DFT results

MoFeIr6 (P4/mmm, no. 123), neutral antisite Fe on the Ir sublattice (next to 2 Fe, 8 Ir and 2 Mo), 32-atom cell | r2SCAN (remark: not the ground state) | mean radial displacement of the defect's first coordination shell (positive outward): -0.011 Å | max. displacement of host atoms: 0.024 Å
SrCaAgBi (F-43m), neutral Bi-on-Ca antisite, 32-atom cell | HSE06 (remark: doubtful: the k-mesh, or the interpolation on it, may be too coarse) | theoretical electronic gap between occupied and empty levels: 0.038 eV | total spin magnetic moment of the cell: 3 Bohr magnetons | largest atomic spin magnetic moment: 0.237 Bohr magnetons
Ti2Co3IrPt2 (C2/m, no. 12) | r2SCAN (remark: doubtful) | theoretical band gap: 0.0 eV
BaSrTe2 (R3m) | PBEsol | lowest Γ-point phonon frequency excluding acoustic modes (imaginary reported as negative): 74.98 cm⁻¹
SrHfZr2N4 (R3m, no. 160) | r2SCAN | a: 3.284 Å | c-axis lattice parameter: 33.64 Å
CaCu3O4 (Cmmm, no. 65), Sb substitutional on Ca, 1 in 4 | BEEF-vdW (remark: doubtful: it includes the strain energy of another functional's geometry) | substitution energy E_sub: 4.2 eV
ScHfCo2(110) (P4/mmm, no. 123), 4.4 Å film | PBEsol+SOC (remark: doubtful: it includes the strain energy of another functional's geometry) | surface energy per unit area: 1.8 J m⁻²
LiBaBi(11-20) (P63/mmc, no. 194), 12.4 Å film | revTPSS | ionization potential (IP): 3.2 eV
Zr3SiC (Cmcm, no. 63) | PBEsol | bulk modulus K: 159 GPa
ordered CuS0.5Te0.5 (I-42d, no. 122), neutral antisite S on the Cu sublattice, 32-atom cell, from the pure elements | PBEsol | ΔE_f: 0.9 eV
Pd8TaIn7 (Fd-3m), far pair | r2SCAN | DOS within ~0.4 eV of E_F: 0.473 states/eV per atom
Mn2PAs (Pmn21), (100) surface, 9.7 Å film | r2SCAN | electron work function: 4.5 eV
Pt2Al3 (P-3m1) | MVS | DOS within ~0.4 eV of E_F: 0.180 states/eV per atom
Pt6Ni5Zn (Immm, no. 71) | PBEsol (remark: without LO-TO splitting) | maximum zone-center phonon frequency (no LO-TO splitting): 246 cm⁻¹
ordered BaSe0.75Te0.25 (I4/mmm, no. 139) | PBEsol | V/N: 37 Å3/atom
Cs2TiF4Cl2 (C2/m, no. 12) | PBEsol | V/N: 26 Å3/atom